DFT results

We ran r²SCAN+rVV10 on non-crystalline (SnO₂)₀.₇₂₂(In₂O₃)₀.₁₁₁(WO₃)₀.₁₆₇ (remark: a learned potential made the glass; this method failed its lab check; its conductivities tend to be low) and found that its 600 K thermal conductivity by the Allen-Feldman (AF) method is 0.813 W/mK.
When non-crystalline Si₉₂H₈ (2.391 g/cm3) is calculated with r²SCAN+rVV10 (remark: a learned potential made the glass), the dielectric constant (electronic part) is 18.1 and the zero-frequency dielectric constant is 19.4.
When non-crystalline (SiO₂)₀.₄₂₅(SrO)₀.₄₂₅(Al₂O₃)₀.₁₄₉ is calculated with r²SCAN+rVV10 (remark: a learned potential made the glass), the mean Z*_Al is 2.60 e, the mean Z*_O is -1.78 e, the mean Z*_Si is 2.97 e and the mean Z*_Sr is 2.41 e.
When non-crystalline Si₀.₇₃Al₀.₂₇O₁.₃₅₆N₀.₃₃₉ is calculated with r²SCAN+rVV10 (remark: a learned potential made the glass; this method failed its lab check; its conductivities tend to be low), the harmonic Allen-Feldman heat conductivity at 300 K is 1.05 W/mK and the heat diffusivity at 300 K is 0.546 mm²/s.